First-principles data

r2SCAN+SOC run on monoclinic PtAg2Cu3 [Cm] finished: average DOS within approximately ±0.4 eV of the Fermi level = 0.312 states/eV per atom
SCAN run on tetragonal CaScSb [P4/nmm] finished: average DOS within approximately ±0.4 eV of the Fermi level = 0.839 states/eV per atom
GGA-PBEsol run on rhombohedral MgCr3Fe2O8 [R3m] finished: average DOS within approximately ±0.4 eV of the Fermi level = 0.475 states/eV per atom, spin polarization near the Fermi level = -8.64 %, maximum local spin moment = 3.339 Bohr magnetons
HSE run on rhombohedral Ba2Pt6GaGe [R-3m] finished: average DOS within approximately ±0.4 eV of the Fermi level = 0.325 states/eV per atom
optB88-vdW run on monoclinic W4Mo2C3 [Cm] finished: average DOS within approximately ±0.4 eV of the Fermi level = 0.588 states/eV per atom
WC run on orthorhombic Sc3FeRu2Si3 [Amm2] finished: average DOS within approximately ±0.4 eV of the Fermi level = 0.412 states/eV per atom, spin polarization near the Fermi level = -1.48 %, maximum local spin moment = 0.487 Bohr magnetons
r2SCAN+rVV10 run on AgAl [P21/m], neutral O interstitial, 32-atom cell finished: average DOS within approximately ±0.4 eV of the Fermi level = 0.216 states/eV per atom
rVV10 run on monoclinic ordered PtS1.25Te0.75 [Pm] finished: average DOS within approximately ±0.4 eV of the Fermi level = 0.290 states/eV per atom
GGA-PBEsol run on trigonal SrMgZn [P31m] finished: average DOS within approximately ±0.4 eV of the Fermi level = 0.784 states/eV per atom
N12 run on trigonal CaMgRu2O6 [P312] (remark: not the ground state) finished: average DOS within approximately ±0.4 eV of the Fermi level = 0.544 states/eV per atom, spin polarization near the Fermi level = -2.11 %, G_Hill = 53.77 GPa, VRH Young's modulus = 141.0 GPa, maximum zone-centre phonon frequency ω_max of the modelled cell = 672.2 cm⁻¹, maximum local spin moment = 0.664 Bohr magnetons
r²SCAN run on tetragonal Co3NiSi8 [P4/mmm], substitutional bismuth impurity at the silicon site (next to 2 Co and 2 Ni), 1 in 32 finished: average DOS within approximately ±0.4 eV of the Fermi level = 0.253 states/eV per atom
HSE run on Hf5GaSb3 [P63/mcm], Sn substituting for Sb, 1 in 12 finished: average DOS within approximately ±0.4 eV of the Fermi level = 0.319 states/eV per atom